First-principles data

Q: What does r2SCAN+rVV10 give for Ag substituting for Fe in Rb2FeSe2O6 [R-3m] (1 in 4) (remark: doubtful: it includes the strain energy of another functional's geometry)?
A: The energy of substitution is 0.8 eV.

Q: What does DFT-r2SCAN give for Zn substituting for Mn (10-fold site) in MnRhBi3 [C2/m] (1 in 6)?
A: The energy of substitution is -0.1 eV.

Task: estimate the DFT-PBEsol result for the RuIr₅(110) surface [No. 123] (5.7-Å-thick slab).
Answer: workfunction 5.4 eV

Measurements on CdSnP2 (I-42d) find a band gap of 1.17 eV (chalcopyrite).
Task: estimate the AM05 result for chalcopyrite CdSnP₂.
Answer: theoretical maximum bandgap in the neighbourhood of the Fermi energy 0.454 eV and theoretical occupied-unoccupied gap 0.454 eV

Q: What does AM05 give for Pb_In (site 2 of 3) in In₃Al₃P₅As [No. 1] (1/6 substitution) (remark: doubtful: it includes the strain energy of another functional's geometry)?
A: The energy of substitution is 1.4 eV.

Task: estimate the DFT-HSE06 result for the Zn₃SeTe₂(101̄0) surface [No. 186] (3.6-Å-thick slab).
Answer: surface energy per unit area 0.2 J/m²

Task: estimate the rVV10 result for a sheet of TiSnPtS6 [Cm] (2 layers).
Answer: hole eff. mass (directional harmonic avg.) 0.396 m_e

Task: estimate the DFT-r2SCAN result for Te substituting for B in AlB2-type HfB2 [P6/mmm] (1 in 16).
Answer: unit cell dimension a 3.222 Å, unit-cell edge length c 3.595 Å, mean dopant–neighbour distance over the 3 closest atoms 2.168 Å and lattice volume change on a per-atom basis 9.010 %

Q: What does rev-vdW-DF2 give for the Hf₄SbAsP₂(112̄0) surface [No. 187] (5.6-Å-thick slab)?
A: The theoretical band gap E_g is 0.0 eV.

Q: What does DFT-r2SCAN give for A15 W₃Si?
A: The DOS within ~0.4 eV of E_F is 0.415 states/eV per atom.

Q: What does HSE03 give for the (100) surface of ZrNi5B2 [Immm] (8.4 Å film)?
A: The theoretical band gap E_g is 0.0 eV.

Task: estimate the rev-vdW-DF2 result for Sn₃S₄Se₂ [No. 12].
Answer: V/N 24 Å^3/atom

Task: estimate the DFT-PBEsol result for the AgBi₂S₃F(010) surface [No. 11] (7.9-Å-thick slab).
Answer: ionization potential (IP) 5.3 eV

Q: What does DFT-HSE06 give for Ge₂N₂O [No. 36]?
A: The theoretical maximum bandgap in the neighbourhood of the Fermi energy is 4.477 eV and the theoretical occupied-unoccupied gap is 4.477 eV.

Task: estimate the DFT-r2SCAN result for Lu substituting for Sc in Sc3Pd2In4 [P3] (1 in 9).
Answer: unit cell dimension a 7.724 Å, unit-cell edge length c 3.582 Å, mean dopant–neighbour distance over the 13 closest atoms 3.218 Å and lattice volume change on a per-atom basis 0.759 %

Q: What does optB88-vdW give for the Ti₂TaMo₆(010) surface [No. 12] (13.2-Å-thick slab) (remark: doubtful: it includes the strain energy of another functional's geometry)?
A: The surface energy per unit area is 2.8 J/m².

Task: estimate the DFT-r2SCAN result for the MgCuP(101̄0) surface [No. 189] (5.4-Å-thick slab).
Answer: workfunction 3.6 eV

Task: estimate the DFT-r2SCAN result for Ca₆SeTeS₄ [No. 5].
Answer: bulk elastic modulus 54 GPa

Task: estimate the OFR2 result for Br_Se in BaAg₂SiSe₂Te₂ [No. 42] (1/8 substitution).
Answer: theoretical maximum bandgap in the neighbourhood of the Fermi energy 0.253 eV and theoretical occupied-unoccupied gap 0.000 eV

Q: What does DFT (LDA) give for a (010) film of Ni2SnSb (about 10 Å thick (on the ordered crystal's own axes), with In for the outermost Sn)?
A: The DOS within ~0.2 eV of E_F is 0.491 states/eV per atom.

Q: What does DFT-r2SCAN give for Au4In2SnSb [Pmm2] (remark: doubtful: the cell and its end members may not have kept one structure)?
A: The Au₄In₃Sb–Au₄Sn₃Sb mixing energy (Pmm2 endmembers as reference) is 3.630 meV per atom.

Q: What does DFT-PBEsol give for Cr_Mg in MgAl₂O₄ [No. 141] (1/4 substitution)?
A: The theoretical maximum bandgap in the neighbourhood of the Fermi energy is 2.695 eV and the theoretical occupied-unoccupied gap is 0.000 eV.

Task: estimate the optB88-vdW result for CoPt₂Cu₄ [No. 1].
Answer: DOS within ~0.4 eV of E_F 0.749 states/eV per atom, spin polarisation near the Fermi level -51.78 % and highest spin moment of any atom 1.657 μ_B

Q: What does DFT-PBEsol give for ordered RuGe₀.₂Si₀.₈ [No. 123]?
A: The DOS within ~0.2 eV of E_F is 0.100 states/eV per atom, the Voigt–Reuss–Hill shear modulus is 112.5 GPa, the modulus of elasticity (Hill average) is 296.2 GPa, the elastic constant C11 is 509.8 GPa, the elastic constant C12 is 151.1 GPa and the elastic constant C13 is 151.2 GPa.